{"compound": "monoclinic Sr3Al2O6 (tristrontium aluminate)", "space_group": "C2/c, monoclinic", "system": "temperature: 900, bands: hse06, carriers: electrons, doping: 19", "method": "perturbation theory (r2SCAN)", "electronic permittivity, as AMSET was given it": 3.2}
{"compound": "monoclinic CaLaCrMoO6", "space_group": "Pc, monoclinic", "method": "DFT-r2SCAN", "formation energy [eV/atom]": -2.87}
{"compound": "Na5Tm4Si4O16F", "space_group": "I-4", "method": "r2SCAN+rVV10", "density [g/cm³]": 5.68, "energy above competing phases [meV/atom]": -3}
{"compound": "orthorhombic HfPS(011) slab", "space_group": "Immm, orthorhombic", "method": "DFT-r2SCAN", "work function [eV]": 5.24}
{"compound": "cubic ordered AlSb0.125P0.875", "space_group": "F-43m, cubic", "method": "DFT-r2SCAN", "magnetic moment [μB/atom]": 0.00}
{"compound": "rhombohedral Bi2MgSe4", "space_group": "R-3m, rhombohedral", "method": "AMSET (on HSE06's bands)", "mobility of electrons in the photodiode [cm²/(V s)]": 158.1, "mobility of holes in the photodiode [cm²/(V s)]": 52.1}
{"compound": "HoBiO3", "space_group": "R3c", "method": "DFT-r2SCAN", "volume [Å³/atom]": 15.7}
{"compound": "cubic Ti3Zn2O", "space_group": "P4_132, cubic", "method": "DFT-r2SCAN", "remark": "the magnetic order is undecided", "largest atomic moment [μB]": 0.32, "magnetisation [T]": 0.24, "size of the spin polarisation at Fermi level [%]": 34}
{"compound": "Sc3Ag4", "space_group": "I4/mmm", "method": "DFT-r2SCAN", "formation energy [eV/atom]": -0.25}
{"compound": "cubic SnO2 (tin dioxide)", "space_group": "Fd-3m, cubic", "method": "DFT-r2SCAN", "formation energy [eV/atom]": -1.32, "measured": "SnO2 (rutile, P42/mnm): formation enthalpy = -138.8 kcal/mol"}
{"compound": "Sc2MoO6", "space_group": "P42/mnm", "method": "DFT-HSE06", "calculated least direct gap [eV]": 3.10}
{"compound": "rhombohedral ZnGaAsS", "space_group": "R3m, rhombohedral", "method": "HSE06 with spin-orbit coupling where it matters, at 300 K", "density-of-states mass of the electrons in HSE06 [mₑ]": 0.13}
{"compound": "tetragonal ZnSiAs2 (zinc silicon arsenide)", "space_group": "P-4m2, tetragonal", "method": "perturbation theory (r2SCAN)", "electronic permittivity, as AMSET was given it": 11.5}
{"compound": "cubic Ru2MnAl(331) slab", "space_group": "Fm-3m, cubic", "method": "DFT-r2SCAN", "surface energy [J/m2]": 2.96}
{"compound": "tetragonal ordered PbZr0.5Ti0.5O3", "space_group": "P4mm, tetragonal", "method": "PBE0", "remark": "without LO-TO splitting", "highest zone-center phonon [cm-1]": 788}
{"compound": "CuMnInSe3", "space_group": "P-4", "method": "r2SCAN+rVV10", "formation energy [eV/atom]": -0.66}